First-principles data

HSE06+D3(BJ) gives Zn4Sb3PI4 (Cm) (remark: doubtful: it includes the strain energy of another functional's geometry) a mixing energy relative to ZnSbI and ZnPI in the Cmcm structure of -0.360 meV/atom.
MACE-MPA-0 (machine-learned potential) predicts that TaMo2Si4 (Amm2) has an enthalpy of formation of -0.42 eV atom⁻¹.
TASK predicts that the (100) surface of SrAl2Te4 (I422) (16.4 Å film) has an E_vac − E_VBM of 5.92 eV.
r2SCAN+SOC predicts that the (110) facet of Sc5Pd4Al (P4/mmm) (film thickness 9.3 Å) (remark: doubtful: it includes the strain energy of another functional's geometry) has a surface energy γ of 1.29 J/m2.